{"compound": "orthorhombic MgSr2Sb2(110) slab", "space_group": "Cmc21, orthorhombic", "system": "9.2-Å-thick slab", "method": "DFT (PBEsol)", "ionization potential [eV]": 3.12}
{"compound": "ScPS4", "system": "lead-for-scandium substitution in a sheet, on 1 of 6 sublattice sites", "method": "optPBE-vdW", "ionization potential [eV]": 6.47}
{"compound": "monoclinic CoAsO4", "space_group": "C2/m, monoclinic", "system": "2D sheet, 4-layer slab", "method": "DFT-LDA", "ionization potential [eV]": 7.44}
{"compound": "Pb2CGe", "space_group": "R3m", "system": "(11-20) surface, 4.0 Å film", "method": "DFT (PBEsol)", "remark": "doubtful: the cells may differ in a second way, such as a distortion that only some of them made, so their differences needn't come from the stated change", "ionization potential [eV]": 4.47}
{"compound": "In7GaSe5S3", "space_group": "Pm", "system": "sheet, 1 layer", "method": "PBEsol+D3(BJ)", "remark": "doubtful", "ionization potential [eV]": 5.88}
{"compound": "MgCN2", "space_group": "P63/mmc", "system": "(11-20) surface, 8.1 Å film", "method": "SCAN+rVV10", "ionization potential [eV]": 5.39}
{"compound": "YGaI4", "space_group": "C2/m", "system": "sheet, 1 layer", "method": "r²SCAN+rVV10", "ionization potential [eV]": 5.54}
{"compound": "α-TeO2(100) slab", "system": "12.1-Å-thick slab", "method": "HSE03", "ionization potential [eV]": 6.32}
{"compound": "trigonal WMnBaO6(11-20) slab", "space_group": "P312, trigonal", "system": "10.2-Å-thick slab", "method": "DFT (PBEsol)", "ionization potential [eV]": 5.30}
{"compound": "trigonal K5RbAs2(11-20) slab", "space_group": "P3m1, trigonal", "system": "5.8-Å-thick slab", "method": "DFT-LDA", "ionization potential [eV]": 2.19}
{"compound": "Cd2SeTe", "space_group": "Pmn21", "system": "(100) surface, 8.9 Å film", "method": "DFT-LDA", "ionization potential [eV]": 5.70}
{"compound": "PbF3", "system": "(001) film, about 9 Å thick, with Cl for the outermost F", "method": "DFT-LDA", "ionization potential [eV]": 8.06}
{"compound": "NpI3", "space_group": "Cmcm", "system": "sheet, 1 layer", "method": "rVV10+SOC", "ionization potential [eV]": 4.89}
{"compound": "HfZrS2Se2", "system": "sheet", "method": "SCAN", "ionization potential [eV]": 6.26}
{"compound": "triclinic V2NiF12", "space_group": "P-1, triclinic", "system": "2D sheet, 2-layer slab", "method": "r2SCAN meta-GGA", "ionization potential [eV]": 8.43}
{"compound": "orthorhombic antiperovskite Ba3GeO(001) slab", "system": "14.9-Å-thick slab", "method": "r2SCAN meta-GGA", "ionization potential [eV]": 1.73}